When TaPt [P4/mmm] is calculated with HSE06 hybrid DFT, the calculated band gap is 0.00 eV. Experiment gives TaPt (phase not stated) a band gap of 0 eV (a metal, no gap).